DFT results

Pd2Co3NiSn8 in P1 was studied in r2SCAN, where its density equals 8.932 g/cm3, its mean distance to the closest neighbouring atom equals 2.627 Å, its lattice constant a equals 6.597 Å, its lattice parameter b equals 6.619 Å, its lattice parameter c equals 6.624 Å and its average bond length from Ni to its 10 closest atoms equals 2.685 Å. Within EV93, monoclinic AlAsCa2Ge in P21/m, #11 (remark: doubtful: the gap is so narrow that the bands may be crossed or inverted) is found to have a computed band gap of 0.03 eV. Ni at the Al position in cubic MoAl12 intermetallic in Im-3, #204 (4.17% Ni) was studied in MS-PBEl, where its DOS near E_F (about ±0.4 eV) equals 0.449 states/eV per atom. Within PET-MAD-S 1.6 (machine-learned potential), tetragonal CsFrKNbO4 in I-4, #82 (remark: doubtful: the cell and its end members may not have kept one structure) is found to have an E_mix (ref. FrK2NbO4 and FrCs2NbO4, both I-42m) of -0.124 meV per atom. Within B1WC, Ga2ScAlO6 in R3 is found to have a cell volume per atom of 9.7 Å³ per atom. Within BLYP, the (001) surface of Sc2Pd3Au4 in C2/m (8.0 Å film) is found to have a WF of 4.33 eV. Within CHGNet 0.3.0 (machine-learned potential), trigonal magnesium tin cobalt fluoride (MgSnCoF6) in P312, #149 (remark: without LO-TO splitting) is found to have a top zone-centre optical mode of 372 cm^-1. Within r2SCAN, tetragonal Y3TaPt12 intermetallic in P4/mmm, #123 is found to have a lattice constant a of 4.058 Å and a lattice parameter c of 16.30 Å. W at the In position in cubic indium monotelluride (InTe) in Fm-3m, #225 (1 in 16) was studied in HSE06, where its DOS near E_F (about ±0.4 eV) equals 0.356 states/eV per atom. Within PBEsol, the (11-20) face of rhombohedral Ir2Co5 intermetallic in R-3m, #166 (5.2 Å film) is found to have an E_surf of 2.88 J m⁻². A neutral Mo antisite on the Ta site in tetragonal TaMo7 intermetallic in P4/mmm, #123 (32-atom cell, Ta-rich) was studied in BEEF-vdW (remark: doubtful: it includes the strain energy of another functional's geometry), where its defect formation enthalpy ΔH_f equals 0.54 eV. The (010) face of orthorhombic CuZn3Ga intermetallic in Cmcm, #63 (23.0 Å film) was studied in PBEsol, where its E_surf equals 1.13 J m⁻². Within vdW-DF-C09, the (110) face of cubic ZrNbRu2 intermetallic in Fm-3m, #225 (6.7 Å film) (remark: doubtful: it includes the strain energy of another functional's geometry) is found to have an E_surf of 2.52 J m⁻². Within PBEsol, a (100)-oriented slab of Zr2Co2Sn intermetallic (about 11 Å thick (on the ordered crystal's own axes), with Ir for the outermost Co) is found to have a WF of 3.66 eV. A neutral W vacancy in Ta2WMo in Fm-3m (32-atom cell, from the pure elements) was studied in r2SCAN, where its defect formation enthalpy ΔH_f equals 3.36 eV. Pb at the Ga position (site 5 of 7) in trigonal ordered Ga0.875Al0.125Te0.5Se0.5 in P3m1, #156 (1 in 21) was studied in rVV10 (remark: doubtful), where its total magnetization of the cell equals 0.261 μB and its largest on-site spin moment equals 0.037 μB. Within HSE06, Zn at the Ga position (next to 1 In, 1 S and 2 Se) in a sheet of ordered In0.25Ga0.75Se0.75S0.25 (1 in 12) is found to have an energy of substitution of 0.74 eV. Within r2SCAN+rVV10, trigonal ordered Ga0.625Al0.375Se0.875S0.125 in P3m1, #156 is found to have a computed widest band gap in the vicinity of the Fermi level of 1.240 eV and a computed HOMO-LUMO energy gap ΔE_HL of 1.240 eV. Within HSE12s, rhombohedral ordered InAs0.2Sb0.8(11-20) surface in R-3m, #166 (6.3 Å film) is found to have a WF of 4.13 eV. Zr at the U position in monoclinic uranium ruthenium silicide (URu2Si2) in C2/m, #12 (1 in 6) was studied in LDA (remark: doubtful: it includes the strain energy of another functional's geometry), where its energy of substitution equals -1.32 eV. Se at the N position in delta′-dititanium nitride in I41/amd, #141 (1 in 10) was studied in PBEsol, where its DOS near E_F (about ±0.4 eV) equals 0.531 states/eV per atom. MnFe2Co2 in P3m1 was studied in PBEsol+DMFT, where its largest lasting magnetic moment of any d shell in the paramagnetic regime equals 0.719 μB and its largest unscreened (instantaneous) d-shell local moment equals 2.112 μB. Within r2SCAN, monoclinic GeO6Si2(001) surface in C2/c, #15 (9.0 Å film) is found to have an E_surf of 1.98 J m⁻². The (001) face of tetragonal niobium cobalt silicide (NbCoSi) in P4/nmm, #129 (6.2 Å film) was studied in TM, where its computed band gap equals 0.00 eV. cubic chromium carbide (Cr23C6) in Fm-3m, #225 was studied in optB88-vdW (remark: doubtful: it includes the strain energy of another functional's geometry), where its formation energy per atom equals -0.11 eV per atom. In the lab, Cr23C6 (Fm-3m) shows a formation enthalpy of -364.84 kJ/mol. P at the Se position (site 1 of 3) in orthorhombic ordered Cd0.25Hg0.75Se in Pmn21, #31 (1 in 16) was studied in rSCAN (remark: doubtful: it includes the strain energy of another functional's geometry), where its energy of substitution equals 1.59 eV. orthorhombic vanadium tungsten silicide (VW4Si10) in Fmmm, #69 was studied in PBEsol, where its formation energy per atom equals -0.47 eV per atom. trigonal As3Ga4In2Sb3(10-10) surface in P31m, #157 (6.4 Å film) was studied in r2SCAN, where its mean distance to the closest neighbouring atom equals 2.524 Å, its slab thickness d between the centres of the outermost atoms equals 4.863 Å and its shortest interatomic distance d_min equals 2.409 Å. The (110) face of tetragonal lithium thallium selenide (LiTlSe2) in I-42d, #122 (4.2 Å film) was studied in HSE06, where its EA equals 4.01 eV. Within r2SCAN+SOC, the (110) face of orthorhombic hafnium titanium aluminum nitride (HfTi2AlN) in Cmcm, #63 (11.9 Å film) is found to have a WF of 3.44 eV. Within MACE-MPA-0 (machine-learned potential), tetragonal Co2NiAl intermetallic in I-4m2, #119 is found to have a formation energy per atom of -0.26 eV per atom. Within rev-vdW-DF2, the (100) surface of Pd2TeSe2S in P21 (6.1 Å film) is found to have an EA of 4.21 eV.